Mo(110) (clean surface), surface Mo atom (bonded to H and 10 Mo, and to Si of the adsorbate; 0.1 Å above the adsorbate-free surface's top heavy atom; one of 3 alike) beside the adsorbed product of the step SiH3* → SiH2* + H* (earlier: SiH4 dissociates at its bond to H), coverage 0.89 × 10¹⁴ cm⁻²; r²SCAN ΔSCF on r²SCAN+rVV10 geometries (remark: its lab check passed, but had no case like this; the product may have lower forms); EB(Mo 3d5/2) (EF = 0, calibrated to one experimental line): 227.71 eV; XPS chemical shift of Mo 3d5/2 from the substrate component: -0.18 eV; initial-state Mo 3d5/2 chemical shift referenced to the substrate signal: -0.12 eV; relaxation contribution to the Mo 3d5/2 chemical shift with respect to the substrate peak: -0.06 eV